DFT results

Q: What does DFT-r2SCAN give for an H atom (neighbours Zn at 1.75 Å (which has 3 O), Zn at 1.78 Å (3 O), Ga at 2.05 Å (3 O); nearest O at 2.48 and 2.53 Å; H at 2.20 Å) at an O vacancy holding two H (charge 0; as two H on metals; the missing O was bonded to 1 In, 1 Ga and 2 Zn; nearest metals Ga at 1.8 Å, Zn at 2.0 Å, In at 2.2 Å, Zn at 2.3 Å and In at 3.6 Å) in amorphous InGaZnO<sub>4</sub> quenched at 270 K/ps (remark: such values missed their lab check, which had only other elements; a learned potential made the glass)?
A: The quadrupole coupling C_Q of ²H is -0.037 MHz and the field-gradient asymmetry η is 0.24.

Task: estimate the LAK on r²SCAN geometries result for an H atom (neighbours Ga at 1.68 Å (which has 4 O), In at 1.74 Å (5 O); nearest O at 2.27 and 2.39 Å) at interstitial H (charge -1; as H on metal; nearest metals Ga at 1.7 Å, In at 1.7 Å, Ga at 2.6 Å, In at 2.9 Å and In at 3.4 Å) in In-Ga-O in the amorphous phase (In:Ga at. ratio 3:1) (remark: such values missed their lab check, which had only other elements; a learned potential made the glass; usually not the lowest form at this charge; includes a lasting rearrangement of the glass).
Answer: quadrupole coupling C_Q of ²H 0.114 MHz and field-gradient asymmetry η 0.04

Q: What does HSE06 on r²SCAN geometries give for an H atom (neighbours In at 1.94 Å (which has 5 O), In at 1.95 Å (5 O); nearest O at 2.54 and 2.61 Å) at an O vacancy holding two H (charge 0; as two H on metals; the missing O was bonded to 3 In and 1 Zn; nearest metals In at 2.1 Å, In at 2.2 Å, Zn at 2.3 Å, In at 3.1 Å and In at 3.2 Å) in amorphous In-Ga-Zn-O (In:Ga:Zn = 10:1:1) (remark: such values missed their lab check, which had only other elements; a learned potential made the glass)?
A: The quadrupole coupling C_Q of ²H is 0.037 MHz and the field-gradient asymmetry η is 0.71.

Task: estimate the DFT-r2SCAN result for an H atom (of a hydroxyl; nearest O at 0.973 and 2.08 Å; its O has In at 2.07 Å (which has 6 O), In at 2.21 Å (4 O), In at 2.54 Å (7 O)) at interstitial H (charge -1; as a hydroxyl; nearest metals In at 2.4 Å, In at 2.5 Å, In at 2.8 Å, In at 2.9 Å and In at 2.9 Å) in amorphous In-Ga-Zn-O (In:Ga:Zn = 4:1:1) (remark: such values missed their lab check, which had only other elements; a learned potential made the glass; it may ionize in a larger cell; metals trap two of the electrons, and in HSE06 such forms are almost never as stable as charge +1; includes a lasting rearrangement of the glass).
Answer: quadrupole coupling C_Q of ²H 0.273 MHz and field-gradient asymmetry η 0.07

Task: estimate the DFT-r2SCAN result for an H atom (of a hydroxyl; nearest O at 1.010 and 1.58 Å; its O has Ga at 1.85 Å (which has 4 O), Zn at 1.97 Å (4 O)) at interstitial H (charge -1; as a hydroxyl; nearest metals Zn at 2.4 Å, Ga at 2.4 Å, Zn at 2.4 Å, Zn at 2.7 Å and Zn at 2.7 Å) in amorphous Ga-Zn oxide (Ga:Zn = 1:2) (remark: such values missed their lab check, which had only other elements; a learned potential made the glass; metals trap two of the electrons, and in HSE06 such forms are almost never as stable as charge +1).
Answer: quadrupole coupling C_Q of ²H 0.165 MHz and field-gradient asymmetry η 0.10

Q: What does LAK on r²SCAN geometries give for an H atom (neighbours In at 1.78 Å (which has 4 O); nearest O at 2.58 and 2.73 Å) at interstitial H (charge -1; as H on metal; nearest metals In at 1.8 Å, In at 2.6 Å, In at 3.2 Å, In at 3.4 Å and Ga at 3.4 Å) in amorphous In-Ga-Zn oxide (In:Ga:Zn = 1:2:1) (remark: such values missed their lab check, which had only other elements; a learned potential made the glass; usually not the lowest form at this charge)?
A: The quadrupole coupling C_Q of ²H is 0.050 MHz and the field-gradient asymmetry η is 0.10.

Task: estimate the DFT-r2SCAN result for an H atom (neighbours Ga at 1.63 Å (which has 3 O), Ga at 1.79 Å (4 O); nearest O at 2.41 and 2.48 Å) at an O vacancy holding one H (charge -1; as H on metal; the missing O was bonded to 2 Ga and 1 Zn; nearest metals Ga at 1.7 Å, Ga at 1.9 Å, Zn at 2.4 Å, Ga at 2.6 Å and Ga at 3.7 Å) in amorphous In-Ga-Zn-O (In:Ga:Zn = 2:1:1) (remark: such values missed their lab check, which had only other elements; a learned potential made the glass; the structure isn't a minimum in HSE06; metals trap two of the electrons, and in HSE06 such forms are almost never as stable as charge +1).
Answer: quadrupole coupling C_Q of ²H 0.093 MHz and field-gradient asymmetry η 0.06

Task: estimate the DFT-r2SCAN result for an H atom (of a hydroxyl; nearest O at 0.983 and 1.78 Å; its O has Ga at 1.83 Å (which has 4 O), Ga at 2.07 Å (5 O)) at interstitial H (charge +1; as a hydroxyl; nearest metals Ga at 2.3 Å, Ga at 2.6 Å, Ga at 2.6 Å, Ga at 2.7 Å and Ga at 2.9 Å) in In-Ga-O in the amorphous phase (In:Ga at. ratio 1:5) (remark: such values missed their lab check, which had only other elements; a learned potential made the glass).
Answer: quadrupole coupling C_Q of ²H 0.233 MHz and field-gradient asymmetry η 0.12